At the rev-vdW-DF2 level, the ruthenium silicide Ru2Si in Pnma, no. 62 shows a density of states within about 0.4 eV of the Fermi level of 0.785 states/eV per atom. According to PET-OMat-S (machine-learned potential), AlGa2PAs2 in Imm2, no. 44 has a bulk modulus of 67 GPa.